Simulation summary

LAK with a full core hole on r²SCAN geometries predicts that an O atom (neighbours Ga at 1.87 Å (which has 4 O), In at 2.08 Å (5 O), In at 2.19 Å (6 O); 3.76 Å from the defect) at an O vacancy (charge 0; the missing O was bonded to 2 In, 1 Ga and 1 Zn; nearest metals Zn at 1.5 Å, Ga at 1.6 Å, In at 2.7 Å, In at 2.7 Å and Zn at 3.2 Å) in amorphous multicomponent oxide with In, Ga and Zn cations in a mole ratio of 2:1:2 (1 eV broadening, energy scale calibrated to ZnO's measured peak) (remark: such values missed their lab check; a learned potential made the glass) has a rising-edge energy at 0.25 Mb in the O K-edge absorption spectrum of 531.66 eV, an O K-edge XAS centroid (528–548 eV) of 538.33 eV, an oxygen K-edge absorption peak energy (1st of 3 peaks) of 533.8 eV, an O K-edge photoabsorption peak location (no. 2 of 3) of 537.7 eV and an O K-edge absorption peak energy (3rd of 3 peaks) of 546.3 eV. transition-state theory on RPBE gives a single Hf adatom on Ni(100) (remark: the same calculation in r2SCAN+rVV10 missed its lab check on barriers) an adatom hop rate per path along the easy diffusion direction at 25 °C of 5.9 s⁻¹, an adatom hop rate per path along the easy diffusion direction at 100 °C of 1200 s⁻¹, an adatom hop rate per path along the easy diffusion direction at 250 °C of 500000 s⁻¹ and an adatom hop rate per path along the easy diffusion direction at 400 °C of 1.4e+07 s⁻¹. r²SCAN+rVV10//rev-vdW-DF2 gives SiHCH₃* dissociation into CH₃* + SiH* on the silicon-terminated (210) surface of HfSi (b < c < a setting) (remark: not checked against measurements) a ΔE_rxn (species adsorbed separately) of 0.90 eV. r2SCAN gives Pd solute in divanadium nitride (V₂N) (space group P-31m, No. 162) (rich limits set by the pure elements or spontaneous vacancies, ignoring other compounds) (remark: not checked against measurements) an equilibrium Ea for interstitial diffusion from the ground-state site, V-rich of 3.96 eV and an equilibrium Ea for interstitial diffusion from the ground-state site, N-rich of 5.60 eV.